Calculated properties

Crystal  Case  Theory  Remark  Loss of infrared intensity per cell, expressed as that of a single line of equal height [km/mol]
alpha-cristobalite SiO2 (101) surface carrying 4.9 × 10¹⁴ single silanols/cm²  loss peak (mostly the O-H stretch of weakly hydrogen-bonded OH bonded to Si; the lower in wavenumber of 2 such) in the infrared difference spectrum (after less before, reacting groups only, field normal to the surface, 20 cm-1 line width) of the step O-H* + Ir(EtCp)(cod) → O-Ir(cod)* + EtCpH (cod = 1,5-cyclooctadiene), in-plane cell area of 1.6 nm²  r2SCAN+rVV10  not checked against measurements; the product may have lower forms  18